{"formula": "ICl", "sg": "Pnma", "xc": "r²SCAN+D4", "crystal density [g/cm^3]": 4.07, "decomposition energy (negative if stable) [meV atom⁻¹]": 17, "experiment": "ICl (α, P21/c): density = 3.85 g/cm³ (273 K)"}
{"formula": "tetragonal Ni₂YB₂", "sg": "I4/mmm", "xc": "GGA-PBE", "crystal density [g/cm^3]": 6.63, "decomposition energy (negative if stable) [meV atom⁻¹]": 119, "atomization energy per atom [eV atom⁻¹]": 5.69, "DOS at EF [per eV per atom]": 0.86}
{"formula": "SrSbI", "sg": "P4/nmm", "xc": "r²SCAN+rVV10", "crystal density [g/cm^3]": 5.54, "decomposition energy (negative if stable) [meV atom⁻¹]": 10, "atomization energy per atom [eV atom⁻¹]": 3.48, "DOS at EF [per eV per atom]": 0.17}
{"formula": "tetragonal ThNBr", "sg": "P4/nmm", "xc": "r²SCAN+rVV10", "crystal density [g/cm^3]": 8.52, "decomposition energy (negative if stable) [meV atom⁻¹]": -339, "atomization energy per atom [eV atom⁻¹]": 6.48}
{"formula": "rhombohedral Sn₅Au₄", "sg": "R3m", "xc": "r²SCAN+rVV10", "crystal density [g/cm^3]": 10.94, "decomposition energy (negative if stable) [meV atom⁻¹]": 32, "atomization energy per atom [eV atom⁻¹]": 3.71, "DOS at EF [per eV per atom]": 0.42}
{"formula": "rhombohedral ordered RbBr₀.₅Cl₂.₅", "sg": "R3̄m", "xc": "r²SCAN+rVV10", "crystal density [g/cm^3]": 3.12, "decomposition energy (negative if stable) [meV atom⁻¹]": 10, "atomization energy per atom [eV atom⁻¹]": 2.49}
{"formula": "monoclinic ScGeS₃", "sg": "C2/m", "xc": "r²SCAN+rVV10", "crystal density [g/cm^3]": 3.23, "decomposition energy (negative if stable) [meV atom⁻¹]": 50, "atomization energy per atom [eV atom⁻¹]": 4.74}
{"formula": "tetragonal Ta₂N₃", "sg": "P4̄m2", "xc": "GGA-PBEsol", "crystal density [g/cm^3]": 13.29, "DOS at EF [per eV per atom]": 0.20}
{"formula": "Li3AgS2", "sg": "Ibam", "xc": "r²SCAN+rVV10", "crystal density [g/cm^3]": 3.14, "atomization energy per atom [eV atom⁻¹]": 3.51}
{"formula": "cubic SnTh", "sg": "Fm3̄m", "xc": "r²SCAN", "crystal density [g/cm^3]": 8.79, "decomposition energy (negative if stable) [meV atom⁻¹]": 17, "atomization energy per atom [eV atom⁻¹]": 5.23, "DOS at EF [per eV per atom]": 0.27}
{"formula": "hexagonal Al₂SrAs₂", "sg": "P6₃/mmc", "xc": "r²SCAN+rVV10", "crystal density [g/cm^3]": 3.94, "decomposition energy (negative if stable) [meV atom⁻¹]": 47, "atomization energy per atom [eV atom⁻¹]": 3.93}
{"formula": "rhombohedral Ac₂GeI₂", "sg": "R3̄m", "xc": "r²SCAN+D4", "crystal density [g/cm^3]": 6.29, "decomposition energy (negative if stable) [meV atom⁻¹]": -19}
{"formula": "rhombohedral ZnIn2S4", "sg": "R3m", "xc": "optB86b-vdW", "crystal density [g/cm^3]": 4.36, "decomposition energy (negative if stable) [meV atom⁻¹]": 64, "experiment": "density = 4.42 g/cm³ ((III)a layered polytype)"}
{"formula": "Ca3La2YO3(BO3)3", "sg": "P1", "xc": "r²SCAN", "crystal density [g/cm^3]": 4.32, "decomposition energy (negative if stable) [meV atom⁻¹]": 43, "atomization energy per atom [eV atom⁻¹]": 6.68}
{"formula": "cubic PdOsV₆", "sg": "Pm3̄", "xc": "r²SCAN", "crystal density [g/cm^3]": 9.24, "decomposition energy (negative if stable) [meV atom⁻¹]": 26, "atomization energy per atom [eV atom⁻¹]": 5.30, "DOS at EF [per eV per atom]": 0.60}
{"formula": "tetragonal Bi₃YO₂S₄", "sg": "P4mm", "xc": "r²SCAN+rVV10", "crystal density [g/cm^3]": 6.79, "decomposition energy (negative if stable) [meV atom⁻¹]": 35, "atomization energy per atom [eV atom⁻¹]": 4.37}